Compound; Space group; System; Functional; Result
TiSi₃C₄; Pm, No. 6; pressure: 3 GPa; DFT-PBEsol; volume 11 Å³/atom
SiSn; Pmma, No. 51; (001)-plane biaxial strain: -0.75%; PET-MAD-S 1.6 (machine-learned potential); min. optical phonon freq. at Γ (imag. as negative) 77.45 cm^-1
Fe3Co3Ga2C; P4mm; at 6 GPa; rSCAN; calculated band gap Eg 0.0 eV
CdZnTe2; R3m; at 1 GPa; PBE0@PBE; calculated Eg (direct) 2.120 eV